RPBE//rev-vdW-DF2 predicts that Mo(CH3C(CH2)(CH3)N)((CH3)3CN) adsorbed on Si-terminated Mo3Si(110) (remark: the same calculation in rev-vdW-DF2 missed its lab check) has an E_form using solid Mo and CH4, NH3 and H2 gases as references of 8.01 eV.
optB88-vdW//rev-vdW-DF2 gives Al(acac)(CH3) adsorbed on Cu(111) (acac: acetylacetonate) (remark: the same calculation in rev-vdW-DF2 missed its lab check) an E_form using solid Al and CH4, H2O and H2 gases as references of 2.49 eV.
r2SCAN+rVV10//rev-vdW-DF2 gives W(cyclo[CCHCHCHCH]) adspecies on the (110) surface of tungsten (remark: the same calculation in rev-vdW-DF2 missed its lab check) a formation energy relative to W(s), CH4(g) and H2(g) of 5.78 eV.
HSE06 (relaxed in HSE06) gives one added water molecule (whole or as two hydroxyls) in amorphous Ga-Zn oxide (Ga:Zn = 1:5) (at a site beside a void where it rests at charge 0 as two hydroxyls, with O bonded to Ga at 1.89 Å, Zn at 1.98 Å, and O bonded to Zn at 1.95 Å, Zn at 2.02 Å, Zn at 2.11 Å, Fermi level at the conduction band minimum, against water vapour) (remark: a learned potential made the glass; not checked against measurements, and a related check on crystals missed; without dispersion; one site in one model) an energy of formation for charge state 0 of -1.73 eV.
DD-PBE0 gives an O vacancy capturing one H in amorphous In-Ga-O (In:Ga = 1:1) (mean over sites, Fermi level at the conduction band minimum, against ½O2 and ½H2) (remark: a learned potential made the glass; not checked against measurements) an energy of formation for charge state +1 of 3.67 eV.
HISS predicts that N on O's site in amorphous Ga-Zn oxide (Ga:Zn = 1:2) (at an O site originally bonded to Ga at 1.92 Å, Zn at 1.96 Å, Zn at 1.99 Å, Zn at 2.09 Å, Fermi level at the conduction band minimum, against ½N2 and ½O2) (remark: a learned potential made the glass; not checked against measurements, and a related check on crystals missed; one site in one model) has an energy of formation for charge state +1 of 6.46 eV and an energy of formation for charge state -1 of 2.86 eV.
RPBE//rev-vdW-DF2 predicts that CH3CH2CH/HfSi(210) (Si termination, lattice parameters b < c < a) (remark: the same calculation in rev-vdW-DF2 missed its lab check) has a formation energy relative to CH4(g) and H2(g) of 2.66 eV.
optB88-vdW//rev-vdW-DF2 gives CH2CC adsorbate on Mo5Si3(110), Si-terminated (remark: the same calculation in rev-vdW-DF2 missed its lab check) a formation energy relative to CH4(g) and H2(g) of 3.92 eV.